DFT results

Within DD-RSH-CAM, the point defect Sc_{C} in orthorhombic Si2CN4 (space group Aea2) (remark: this charge state isn't settled) is found to have a d_NN(Sc–N) at q = -5 of 1.90 Å and a displacement of Sc from the lattice site in charge state -5 of 1.51 Å.